ZrTi₂NbN₄ in P2/m was studied in DFT (r2SCAN), where its nearest neighbours (Ti–N) equals 2.13 Å, its nearest neighbours (Nb–N) equals 2.23 Å and its nearest neighbours (Zr–N) equals 2.24 Å.
MgTiPd in P4/nmm was studied in DFT (r2SCAN), where its nearest neighbours (Ti–Pd) equals 2.70 Å and its nearest neighbours (Mg–Pd) equals 2.77 Å.
Pb₄(BO₃)₂(SO₄) in P2₁/c was studied in DFT (r2SCAN), where its nearest neighbours (B–O) equals 1.37 Å, its nearest neighbours (S–O) equals 1.47 Å and its nearest neighbours (Pb–O) equals 2.29 Å.
Within DFT (r2SCAN), La₂AgAl₇ in P4̄m2 is found to have a nearest neighbours (Al–Al) of 2.55 Å, a nearest neighbours (Ag–Al) of 2.63 Å and a nearest neighbours (La–Al) of 3.32 Å.
NiPtCm2O6 in P21/c was studied in r²SCAN+U, where its nearest neighbours (Pt–O) equals 2.02 Å, its nearest neighbours (Ni–O) equals 2.04 Å and its nearest neighbours (Cm–O) equals 2.31 Å.
Within r²SCAN+rVV10, C₁₈H₁₇N₃O in P2₁ is found to have a nearest neighbours (H–N) of 1.01 Å, a nearest neighbours (C–H) of 1.08 Å, a nearest neighbours (C–O) of 1.24 Å, a nearest neighbours (C–N) of 1.29 Å and a nearest neighbours (C–C) of 1.38 Å.
Rb₅PtAs₂ in P6₃/mmc was studied in r²SCAN+rVV10, where its nearest neighbours (Pt–As) equals 2.41 Å, its nearest neighbours (Rb–Pt) equals 3.39 Å and its nearest neighbours (Rb–As) equals 3.44 Å.
Within DFT (r2SCAN), Zr₃NbAl₁₂ in P4mm is found to have a nearest neighbours (Nb–Al) of 2.80 Å, a nearest neighbours (Al–Al) of 2.81 Å and a nearest neighbours (Zr–Al) of 2.81 Å.
Within DFT (r2SCAN), YOF in Pnma is found to have a nearest neighbours (Y–O) of 2.23 Å and a nearest neighbours (Y–F) of 2.34 Å.
Within DFT (r2SCAN), Ca₃Ga₂As₄ in Pnnm is found to have a nearest neighbours (Ga–As) of 2.46 Å and a nearest neighbours (Ca–As) of 2.90 Å.
LaFe₆Si₆ in P6/mmm was studied in DFT (r2SCAN), where its nearest neighbours (Si–Si) equals 2.32 Å, its nearest neighbours (Fe–Si) equals 2.44 Å and its nearest neighbours (La–Si) equals 2.85 Å.
Within DFT (r2SCAN), Ba₅AgAu₄ in P4/mmm is found to have a nearest neighbours (Ba–Au) of 3.43 Å and a nearest neighbours (Ba–Ag) of 3.52 Å.
Within DFT (r2SCAN), La₂CoRu₃Ga₄ in P4̄m2 is found to have a nearest neighbours (Co–Ga) of 2.44 Å, a nearest neighbours (Ru–Ga) of 2.44 Å and a nearest neighbours (La–Ru) of 3.20 Å.
Within r²SCAN+rVV10, CsHgNpTe₃ in Cmcm is found to have a nearest neighbours (Hg–Te) of 2.79 Å, a nearest neighbours (Np–Te) of 3.18 Å and a nearest neighbours (Cs–Te) of 3.81 Å.
Within r²SCAN+rVV10, K₂AgAuS₂ in C2/m is found to have a nearest neighbours (Au–S) of 2.33 Å, a nearest neighbours (Ag–S) of 2.37 Å and a nearest neighbours (K–S) of 3.22 Å.
Mg2Ga2Se4S in P-3m1 was studied in r²SCAN+rVV10, where its nearest neighbours (Ga–Se) equals 2.30 Å, its nearest neighbours (Mg–Se) equals 2.63 Å and its nearest neighbours (Mg–S) equals 2.67 Å.